Simulation summary

With r2SCAN+U, we obtain for gasparite-(Ce) (cerous arsenate) (remark: without LO-TO splitting) a maximum zone-center phonon frequency (no LO-TO splitting) of 866 1/cm.
With r²SCAN, we obtain for Cu3VSe2S2 [Cmm2] (for T = 600 K) a lattice thermal conductivity along the a axis within a single 100 nm grain of 2.3 W/m-K, a lattice thermal conductivity κL of an individual 100 nm crystallite along the b axis of 2.3 W/m-K and a lattice thermal conductivity along the c axis within a single 100 nm grain of 2.2 W/m-K.
Calculations on CuRhS2 [R-3m] with r2SCAN+SOC (remark: The undoped crystal's own electrons and holes change the coefficient by 10 μV/K or more up to 10¹⁸ per cm³ at 600 K and up to 10¹⁹ at 900 K, and the second set's often at heavier doping and lower temperature too. Those values, of which some even have their sign reversed, hang on the gap, and on giving electrons and holes the same relaxation time. r2SCAN usually makes a gap too narrow. HSE06 gives these bands a gap of 1.65 eV) yield a Seebeck coefficient α at 600 K without doping of -457 uV/K and a Seebeck coefficient α at 900 K without doping of -314 uV/K.
With r²SCAN, we obtain for Ba2HoTaO6 [I4/m] a high-frequency dielectric constant of 4.28, an ionic dielectric constant of 32.1, an optical index n of 2.07, an optical anisotropy Δn of 0.007, a reflectance R (hν < Eg) of 0.121 and an electronic dipole polarizability of 18.7 Å³ per formula unit.
With r²SCAN, we obtain for Ti2AlC (titanium aluminum carbide) [R-3m] an average self-force constant of Ti of 248 N/m, an average self-force constant of Al of 81 N/m and an average self-force constant of C of 269 N/m.
Calculations on CaSn2O5 (calcium tin oxide) [Cmcm] with r²SCAN yield an rms vibrational amplitude of Ca in the a direction at 298 K of 0.086 Å, an rms displacement of Ca along the b axis at 298 K of 0.075 Å, a root mean square atomic displacement (Ca, ∥ c, 298 K) of 0.065 Å, an rms vibrational amplitude of Sn in the a direction at 298 K of 0.067 Å, an rms displacement of Sn along the b axis at 298 K of 0.064 Å and a root mean square atomic displacement (Sn, ∥ c, 298 K) of 0.062 Å.
With r²SCAN, we obtain for Ca2LaVN4 [Pmn21] (remark: signs depend on the cell's orientation) a SHG coefficient d33 of 14.0 pm/V, a SHG coefficient d31 of -9.10 pm/V and a SHG coefficient d32 of -5.99 pm/V.
With r²SCAN, we obtain for NaPr2(SO4)2F3 [C2/c] (for T = 300 K) a median MFP of heat-carrying phonons of 13 nm, a median group velocity vg of the heat carriers of 2.8 km s⁻¹ and a median relaxation time τ of the heat carriers of 4.5 ps.
With r2SCAN+U, we obtain for MgFeRhO4 (magnesium iron rhodium oxide) [P4122] a 1D u_rms(Mg) at 298 K of 0.070 Å, a 1D u_rms(Fe) at 298 K of 0.063 Å, a 1D u_rms(Rh) at 298 K of 0.052 Å and a 1D u_rms(O) at 298 K of 0.070 Å.
With r²SCAN, we obtain for Sr8Mn2FeN8 (strontium manganese iron nitride) [C2/m] a formation enthalpy of -0.85 eV/atom.
With r²SCAN, we obtain for Ga2Se2S [Cc] a highest polar LO phonon frequency of 415 1/cm.
Calculations on holes in TlMo3Te3 (thallium molybdenum telluride) [P63/m] with r2SCAN+SOC (remark: The undoped crystal's own electrons and holes change the coefficient by 10 μV/K or more up to 10²⁰ per cm³ at 300 K, up to 10²⁰ at 600 K and up to 10²⁰ at 900 K, and the second set's often at heavier doping and lower temperature too. Those values, of which some even have their sign reversed, hang on the overlap, and on giving electrons and holes the same relaxation time. r2SCAN can close a real gap. HSE06 gives these bands no gap) yield a max. power factor/τ (T = 300 K) of 3.4 ×10¹⁰ W/(m K² s) and a max. power factor/τ (T = 600 K) of 0.23 ×10¹⁰ W/(m K² s).